Computed values

compound & symmetry & system & method & remark & ΔE$_{sub}$ [eV] \\
\hline
lanthanum zirconate (La$_2$Zr$_2$O$_7$) & Fd$\bar{3}$m & Ge-on-O substitution (next to 4 La), on 1 of 28 sublattice sites & DFT-PBEsol & - & 10.94 \\
wolframite InTaO4 & P2/c & Zn substituting for In, 1 in 4 & vdW-DF & doubtful: it includes the strain energy of another functional's geometry & 2.01 \\
TiAl3-type Pd$_3$In & I4/mmm & Ir-on-In substitution, on 1 of 8 sublattice sites & DFT-HSE06 & - & 3.58 \\
BaSr$_4$InAl$_5$ & P$\bar{6}$m2 & Ga-on-Al substitution (3-fold site), on 1 of 20 sublattice sites & DFT (LDA) & doubtful: it includes the strain energy of another functional's geometry & -0.53 \\